Computed values

Within r²SCAN, InTi₄S₈ (R3̄m) is found to have a formation energy per atom of -1.43 eV/atom. Within r²SCAN, ScTaGe (I4/mmm) is found to have a formation energy per atom of -0.64 eV/atom. Cs₂KZn₂F₇ (I4/mmm) was studied in r²SCAN, where its formation energy per atom equals -2.83 eV/atom. Within r²SCAN, La₂Pd₆Ge (C2/m) is found to have a formation energy per atom of -0.81 eV/atom. Within r²SCAN, ZrAu (P4/nmm) is found to have a formation energy per atom of -0.60 eV/atom. Within r2SCAN+rVV10, NaLiZn₂Cl₆ (C2/c) is found to have a formation energy per atom of -1.70 eV/atom. Within r²SCAN, Y₂PtAg (P2₁/m) is found to have a formation energy per atom of -0.85 eV/atom. SrYGaS₄ (P2₁/m) was studied in r²SCAN, where its formation energy per atom equals -1.84 eV/atom. Ti₄AlC₂ (Cmcm) was studied in r²SCAN, where its formation energy per atom equals -0.71 eV/atom. Co2Ni4Rh3 (P-1) was studied in r²SCAN, where its formation energy per atom equals 0.01 eV/atom. Within r²SCAN, PtAuGa2 (Pmc21) is found to have a formation energy per atom of -0.48 eV/atom. NiCo₂FeSe₆ (R3) was studied in r²SCAN, where its formation energy per atom equals -0.27 eV/atom. K3CeSb2Te6 (C2/m) was studied in r2SCAN+rVV10, where its formation energy per atom equals -0.95 eV/atom. Hf2TeS6 (C2/m) was studied in r2SCAN+rVV10, where its formation energy per atom equals -1.17 eV/atom. Sr2PdAu4Ga3 (P-4m2) was studied in r²SCAN, where its formation energy per atom equals -0.61 eV/atom. Within r²SCAN, LaPt₄Ga (Cmmm) is found to have a formation energy per atom of -0.98 eV/atom. V₂Co₃Zn₂ (R3̄m) was studied in r²SCAN, where its formation energy per atom equals -0.05 eV/atom. Within r²SCAN, ordered YGe₀.₇₅Si₀.₂₅ (Pmm2) is found to have a formation energy per atom of -0.95 eV/atom. Sr₄SnAt₄ (C2/m) was studied in r2SCAN+rVV10, where its formation energy per atom equals -1.39 eV/atom. Within r²SCAN, NiPt2 (I4/mmm) is found to have a formation energy per atom of -0.12 eV/atom. ScMgZr₂N (P4/mmm) was studied in r²SCAN, where its formation energy per atom equals -0.84 eV/atom. In experiments on P (phase not stated), the formation enthalpy is -4.2 kcal/mol (relative to solid P4). Within r2SCAN+rVV10, P (P3̄m1) is found to have a formation energy per atom of 0.05 eV/atom. Within r²SCAN, Ag₅Zn (P4/mmm) is found to have a formation energy per atom of -0.01 eV/atom. Within r²SCAN, Li₂ZrS₃ (C2/m) is found to have a formation energy per atom of -1.73 eV/atom.